Compound  Symmetry  Method  Result
Fr₂MgH₄  I4/mmm  HSE06 hybrid DFT  theoretical lowest direct bandgap 3.88 eV; theoretical energy gap including spin-orbit interaction 3.64 eV; theoretical lowest direct energy gap with spin–orbit effects 3.85 eV
La₂Mn₃IrSi₄  P-4m2  r2SCAN meta-GGA  electric field gradient (EFG) Vzz at lanthanum nuclei -2.60 ×10²¹ V/m²; ηQ(La) 0.85; La quadrupolar coupling magnitude 12.9 MHz; highest pure quadrupole resonance frequency of lanthanum 2.56 MHz
CaRhGa₂  Cmcm  r2SCAN meta-GGA  reflectance at 450 nm 46 %; reflectance at 550 nm 53 %; reflectance at 633 nm 64 %; reflectance at 650 nm 66 %
CaRhIrGe₂  I-4m2  r2SCAN meta-GGA  g(EF) 0.25 per eV per atom
HfZrON₂  I4mm  r2SCAN meta-GGA  incompressibility 162 GPa
Rb₃K₃CrBr₈  C2/m  r2SCAN+U+rVV10  average volume per atom 38.1 Å³ per atom
CdI  P-3m1  r2SCAN+rVV10  ΔE(VB1–VB2) 0.84 eV
Cu3OF5  Pc  r2SCAN meta-GGA  largest magnetic moment from the spin density integrated over an atomic sphere 0.98 μB; average spin splitting within 1 eV below the valence band maximum 0.029 eV; mean spin splitting ⟨ΔEs⟩ of the empty bands (lowest 1 eV) 0.048 eV; relative energy of the lowest-lying non-altermagnetic spin structure (lowest altermagnet taken as zero) 7.0 meV per magnetic atom